Simulation summary

## ordered Ba0.5Sr0.5Te in R-3m, ε_[11-20] = +1.5%, uniaxial
GGA-PBEsol results
lowest zone-centre optic mode frequency (negative when imaginary): 79.04 1/cm
average ε∞: 6.250
n∞ (orientational average): 2.500

## B2 TiRu in Pm-3m
LDA results
remark: without LO-TO splitting
top zone-centre optical mode: 237 1/cm

## indium gallium aluminum nitride (InGaAl2N4) in I-42m, (001)-plane biaxial strain: -2.4%
PBEsol+D3(BJ) results
calculated bandgap: 1.92 eV

## intermetallic RuCo2Ga3 in P4/mmm
GGA-PBEsol results
bulk elastic modulus: 208 GPa